Relaxed structures from a DFT study of one Cd atom on free-standing monolayer 1H-MoSe2 with O in place of one Se of the upper face

They can include metastable forms and reference structures, such as a clean host or a free molecule. Learned potentials proposed many of the starting structures, and made any amorphous part.

A slab (CdMo27OSe53), relaxed in r2SCAN+rVV10:
82
Lattice="14.8664 8.5831 0 -14.8664 8.5831 0 0 0 17" pbc="T T F"
Se -0.001 0.023 5.814
Se -1.663 2.875 6.03
Se 1.66 2.875 6.03
Se -11.567 8.619 6.03
Se 11.564 8.619 6.03
Se -1.641 14.324 6.03
Se 1.638 14.324 6.03
Se -4.965 2.888 6.069
Se 4.962 2.888 6.069
Se -9.911 5.744 6.065
Se -6.61 5.748 6.087
Se -3.307 5.74 6.081
Se -0.001 5.746 6.065
Se 3.305 5.74 6.081
Se 6.608 5.748 6.087
Se 9.909 5.744 6.065
Se -8.263 8.61 6.081
Se -4.957 8.606 6.093
Se -1.655 8.603 6.087
Se 1.653 8.603 6.087
Se 4.954 8.606 6.093
Se 8.261 8.61 6.081
Se -6.605 11.467 6.087
Se -3.3 11.468 6.081
Se -0.001 11.458 6.069
Se 3.297 11.468 6.081
Se 6.603 11.467 6.087
Mo -1.552 0.918 7.616
Mo 1.549 0.918 7.616
Mo -0.001 15.399 7.616
Mo -6.608 3.837 7.741
Mo -3.298 3.812 7.718
Mo -0.001 3.81 7.694
Mo 3.296 3.812 7.718
Mo 6.606 3.837 7.741
Mo -11.588 6.712 7.694
Mo -8.273 6.702 7.737
Mo -4.955 6.693 7.746
Mo -1.65 6.685 7.736
Mo 1.647 6.686 7.736
Mo 4.952 6.693 7.746
Mo 8.271 6.702 7.737
Mo 11.586 6.712 7.694
Mo -9.938 9.567 7.718
Mo -6.614 9.561 7.746
Mo -3.301 9.564 7.746
Mo -0.001 9.56 7.741
Mo 3.299 9.564 7.746
Mo 6.612 9.561 7.746
Mo 9.935 9.567 7.718
Mo -4.947 12.43 7.737
Mo -1.634 12.439 7.718
Mo 1.632 12.439 7.718
Mo 4.945 12.43 7.737
O -0.001 0.023 8.651
Se -1.61 2.787 9.343
Se 1.607 2.787 9.343
Se -11.669 8.617 9.343
Se 11.667 8.617 9.343
Se -1.591 14.414 9.343
Se 1.589 14.414 9.343
Se -4.942 2.875 9.389
Se 4.939 2.875 9.389
Se -6.618 5.747 9.398
Se -3.294 5.714 9.391
Se -0.001 5.702 9.379
Se 3.292 5.714 9.391
Se 6.615 5.747 9.398
Se -9.949 5.766 9.38
Se 9.947 5.766 9.38
Se -8.292 8.612 9.391
Se -4.957 8.606 9.403
Se -1.65 8.597 9.398
Se 1.648 8.597 9.398
Se 4.954 8.606 9.403
Se 8.29 8.612 9.391
Se -6.602 11.474 9.398
Se -3.284 11.492 9.391
Se -0.001 11.484 9.389
Se 3.281 11.492 9.391
Se 6.6 11.474 9.398
Cd -0.001 0.026 11.186

A slab (CdMo27OSe53), relaxed in r2SCAN+rVV10:
82
Lattice="14.8664 8.5831 0 -14.8664 8.5831 0 0 0 17" pbc="T T F"
Cd 1.894 1.093 5.33
Se 14.834 8.565 8.065
Se -1.688 2.838 8.295
Se 1.635 2.846 8.292
Se 4.94 2.853 8.332
Se -3.33 5.704 8.349
Se -0.026 5.714 8.329
Se 3.281 5.705 8.346
Se 9.884 5.707 8.33
Se -11.584 8.576 8.292
Se -8.285 8.573 8.346
Se 8.239 8.573 8.349
Se 11.543 8.583 8.297
Se -3.323 11.432 8.349
Se -0.024 11.422 8.338
Se 3.275 11.431 8.349
Se 9.88 11.435 8.338
Se -1.662 14.288 8.297
Se 1.613 14.286 8.295
Se 4.935 14.287 8.329
Se -6.632 5.711 8.354
Se 6.584 5.712 8.353
Se -4.979 8.57 8.361
Se -1.678 8.569 8.355
Se 1.629 8.568 8.354
Se 4.932 8.57 8.361
Se -6.628 11.43 8.353
Se 6.581 11.429 8.355
Mo 1.524 0.88 9.868
Mo 13.297 9.463 9.885
Mo -0.023 15.368 9.885
Mo -3.32 3.777 9.988
Mo -0.028 3.777 9.957
Mo 3.272 3.776 9.985
Mo 6.583 3.801 10.007
Mo 1.624 6.649 10.002
Mo -8.296 6.665 10.002
Mo -4.978 6.657 10.014
Mo -1.673 6.651 10.004
Mo 4.929 6.657 10.012
Mo 8.248 6.665 10.003
Mo 11.561 6.675 9.956
Mo -9.96 9.529 9.985
Mo -6.637 9.524 10.012
Mo -3.324 9.529 10.014
Mo -0.024 9.524 10.009
Mo 3.276 9.528 10.014
Mo 6.59 9.523 10.014
Mo 9.913 9.528 9.988
Mo -4.971 12.394 10.003
Mo -1.659 12.404 9.988
Mo 1.61 12.403 9.988
Mo 4.923 12.392 10.004
Mo 8.236 12.383 10.009
Mo 3.257 15.254 9.957
O 14.848 8.573 10.9
Se 1.584 2.749 11.595
Se -1.632 2.753 11.603
Se -0.024 5.666 11.645
Se 9.924 5.73 11.645
Se -11.694 8.581 11.595
Se 11.643 8.579 11.602
Se 4.894 14.313 11.645
Se -1.615 14.377 11.602
Se 1.568 14.376 11.603
Se 4.914 2.837 11.653
Se -6.641 5.71 11.665
Se -3.317 5.679 11.659
Se 3.268 5.677 11.657
Se 6.592 5.71 11.664
Se -8.316 8.575 11.657
Se -4.98 8.57 11.67
Se -1.673 8.562 11.666
Se 1.625 8.56 11.665
Se 4.932 8.569 11.67
Se 8.267 8.574 11.659
Se -6.626 11.438 11.665
Se -0.024 11.45 11.656
Se 6.578 11.437 11.666
Se 9.903 11.421 11.656
Se -3.308 11.456 11.659
Se 3.26 11.455 11.659

A slab (CdMo27OSe53), relaxed in r2SCAN+rVV10:
82
Lattice="14.8664 8.5831 0 -14.8664 8.5831 0 0 0 17" pbc="T T F"
Cd 11.568 6.68 5.387
Se 0.022 0.014 8.018
Se -1.642 2.862 8.241
Se 1.68 2.862 8.242
Se -11.549 8.608 8.242
Se 11.585 8.618 8.234
Se -1.611 14.309 8.234
Se 1.657 14.315 8.241
Se -4.946 2.877 8.28
Se 4.979 2.876 8.281
Se -9.89 5.732 8.274
Se -6.591 5.736 8.298
Se -3.287 5.727 8.293
Se 0.018 5.737 8.274
Se 3.322 5.728 8.293
Se 6.623 5.736 8.296
Se 9.917 5.726 8.265
Se -8.246 8.597 8.293
Se -4.938 8.592 8.304
Se -1.636 8.591 8.298
Se 1.671 8.592 8.298
Se 4.971 8.595 8.304
Se 8.276 8.6 8.287
Se 0.018 11.446 8.28
Se -6.589 11.452 8.296
Se -3.282 11.451 8.287
Se 3.315 11.457 8.293
Se 6.621 11.455 8.298
Mo -1.526 0.904 9.829
Mo 1.565 0.905 9.831
Mo 0.019 15.395 9.829
Mo -3.277 3.799 9.931
Mo 0.018 3.801 9.901
Mo 3.313 3.802 9.933
Mo -11.567 6.7 9.901
Mo -8.254 6.69 9.948
Mo -1.631 6.674 9.948
Mo 1.666 6.675 9.948
Mo 8.287 6.693 9.944
Mo 11.602 6.699 9.881
Mo -9.918 9.553 9.933
Mo 9.95 9.552 9.93
Mo -4.928 12.415 9.944
Mo -1.62 12.426 9.93
Mo 1.651 12.43 9.931
Mo 4.963 12.418 9.948
Mo -6.589 3.825 9.952
Mo 6.624 3.826 9.951
Mo -4.936 6.68 9.957
Mo 4.97 6.682 9.957
Mo -6.596 9.548 9.957
Mo 0.017 9.549 9.952
Mo 6.629 9.549 9.956
Mo -3.283 9.551 9.956
Mo 3.316 9.554 9.957
O 0.018 0.012 10.851
Se -1.591 2.776 11.547
Se 1.627 2.779 11.548
Se -11.647 8.604 11.548
Se 11.682 8.598 11.538
Se -1.581 14.403 11.538
Se 1.608 14.402 11.547
Se -4.922 2.86 11.599
Se 4.958 2.864 11.6
Se -6.598 5.734 11.61
Se -3.275 5.702 11.602
Se 0.017 5.69 11.59
Se 3.31 5.705 11.603
Se 6.635 5.736 11.607
Se -9.931 5.755 11.59
Se 9.97 5.757 11.579
Se -8.272 8.599 11.603
Se -4.938 8.593 11.613
Se -1.632 8.585 11.609
Se 1.666 8.586 11.61
Se 4.972 8.595 11.613
Se 8.307 8.599 11.601
Se -6.583 11.463 11.607
Se -3.268 11.479 11.601
Se 0.015 11.475 11.599
Se 3.3 11.481 11.602
Se 6.618 11.462 11.609

A slab (CdMo27OSe53), relaxed in r2SCAN+rVV10:
82
Lattice="14.8664 8.5831 0 -14.8664 8.5831 0 0 0 17" pbc="T T F"
Cd -0.001 14.927 5.335
Se -0.001 0.011 8.06
Se -4.963 2.868 8.333
Se -1.662 2.853 8.292
Se 1.66 2.853 8.292
Se 4.961 2.868 8.333
Se -9.906 5.723 8.325
Se -6.608 5.727 8.349
Se -3.306 5.719 8.344
Se -0.001 5.728 8.325
Se 3.304 5.719 8.344
Se 6.606 5.727 8.35
Se 9.904 5.723 8.325
Se -11.566 8.601 8.29
Se -8.263 8.59 8.344
Se -1.655 8.583 8.348
Se 1.653 8.583 8.348
Se 8.261 8.59 8.344
Se 11.564 8.601 8.291
Se -6.606 11.446 8.35
Se -3.301 11.447 8.342
Se -0.001 11.437 8.327
Se 3.299 11.447 8.341
Se 6.604 11.446 8.35
Se -1.649 14.302 8.287
Se 1.647 14.302 8.287
Se -4.957 8.585 8.356
Se 4.955 8.585 8.356
Mo -1.547 0.894 9.88
Mo 1.545 0.893 9.88
Mo -0.001 15.381 9.864
Mo -6.607 3.817 10.004
Mo -3.296 3.792 9.983
Mo -0.001 3.792 9.951
Mo 3.294 3.792 9.983
Mo 6.605 3.817 10.004
Mo -11.583 6.694 9.952
Mo -8.271 6.682 9.999
Mo -4.954 6.672 10.009
Mo -1.649 6.666 9.998
Mo 1.647 6.666 9.998
Mo 4.951 6.673 10.009
Mo 8.269 6.682 9.999
Mo 11.581 6.693 9.952
Mo -9.937 9.545 9.983
Mo -6.614 9.54 10.009
Mo -3.301 9.544 10.007
Mo -0.001 9.54 10.002
Mo 3.299 9.544 10.007
Mo 6.612 9.54 10.009
Mo 9.935 9.545 9.983
Mo -4.947 12.41 9.997
Mo -1.635 12.419 9.98
Mo 1.633 12.419 9.98
Mo 4.945 12.41 9.997
O -0.001 17.163 10.896
Se -1.609 2.768 11.597
Se 1.607 2.768 11.597
Se -9.949 5.746 11.64
Se -0.001 5.681 11.64
Se 9.947 5.746 11.64
Se -11.667 8.595 11.598
Se 11.665 8.595 11.598
Se -0.001 11.467 11.648
Se -1.589 14.394 11.591
Se 1.587 14.394 11.591
Se -4.94 2.854 11.651
Se 4.938 2.854 11.651
Se -6.616 5.726 11.661
Se -3.292 5.695 11.654
Se 3.291 5.695 11.654
Se 6.614 5.726 11.661
Se -8.291 8.591 11.654
Se -4.955 8.586 11.665
Se -1.649 8.578 11.659
Se 1.647 8.578 11.659
Se 4.954 8.586 11.665
Se 8.289 8.591 11.654
Se -6.602 11.454 11.66
Se -3.283 11.472 11.652
Se 3.281 11.472 11.652
Se 6.6 11.454 11.66

A slab (CdMo27OSe53), relaxed in r2SCAN+rVV10:
82
Lattice="14.8664 8.5831 0 -14.8664 8.5831 0 0 0 17" pbc="T T F"
Cd -0.001 3.791 5.386
Se -0.001 17.138 8.018
Se -1.671 2.821 8.235
Se 1.669 2.821 8.234
Se -11.569 8.571 8.242
Se 11.566 8.571 8.242
Se -1.639 14.278 8.243
Se 1.637 14.278 8.243
Se -6.611 5.702 8.298
Se -3.311 5.696 8.287
Se -0.001 5.711 8.265
Se 3.308 5.696 8.288
Se 6.608 5.702 8.298
Se -8.265 8.563 8.293
Se -4.958 8.561 8.304
Se -1.656 8.56 8.296
Se 1.654 8.56 8.296
Se 4.956 8.561 8.304
Se 8.263 8.563 8.293
Se -9.904 11.425 8.281
Se -6.606 11.42 8.299
Se -3.3 11.422 8.293
Se -0.001 11.413 8.282
Se 3.298 11.422 8.293
Se 6.604 11.42 8.299
Se 9.902 11.425 8.281
Se -4.96 14.279 8.275
Se 4.958 14.279 8.275
Mo -13.323 9.449 9.83
Mo 13.321 9.449 9.83
Mo -0.001 15.356 9.831
Mo -3.298 3.77 9.931
Mo -0.001 3.766 9.881
Mo 3.295 3.77 9.931
Mo -1.653 6.64 9.944
Mo 1.65 6.64 9.944
Mo -8.273 6.656 9.948
Mo 8.271 6.656 9.948
Mo -9.939 9.519 9.932
Mo 9.937 9.519 9.932
Mo -4.948 12.383 9.948
Mo -1.636 12.393 9.933
Mo 1.634 12.393 9.933
Mo 4.946 12.383 9.948
Mo -3.283 15.247 9.902
Mo 3.28 15.247 9.902
Mo -4.956 6.648 9.957
Mo 4.953 6.648 9.957
Mo -6.616 9.514 9.958
Mo -3.302 9.519 9.957
Mo -0.001 9.513 9.951
Mo 3.3 9.518 9.957
Mo 6.613 9.514 9.958
Mo -8.261 12.374 9.953
Mo 8.259 12.374 9.953
O -0.001 17.141 10.851
Se -1.605 2.747 11.539
Se 1.603 2.747 11.539
Se -11.669 8.569 11.548
Se 11.667 8.569 11.548
Se -1.593 14.365 11.549
Se 1.591 14.365 11.549
Se -6.617 5.701 11.61
Se -3.293 5.671 11.601
Se -0.001 5.65 11.579
Se 3.291 5.67 11.601
Se 6.615 5.701 11.61
Se -1.65 8.549 11.607
Se 1.648 8.549 11.607
Se -8.293 8.565 11.603
Se -4.957 8.56 11.614
Se 4.955 8.56 11.614
Se 8.291 8.565 11.603
Se -9.93 11.412 11.599
Se -6.603 11.428 11.61
Se -3.285 11.444 11.604
Se -0.001 11.437 11.6
Se 3.283 11.444 11.603
Se 6.601 11.428 11.61
Se 9.928 11.412 11.599
Se -4.92 14.303 11.59
Se 4.917 14.303 11.59
